DFT results

| formula | symmetry | case | functional | result | expt. |
|---|---|---|---|---|---|
| Fe3P | I-4 | compare: elements | DFT (LDA) | volume in LDA 10.25 Å³ per atom; formation energy in LDA -0.366 eV per atom; largest moment on an atom in LDA 1.79 μB | formation enthalpy = -164 kJ/mol (298 K) |
| KCu₂NbS₄ | Ama2 | - | r2SCANh | calculated band gap 2.6 eV | - |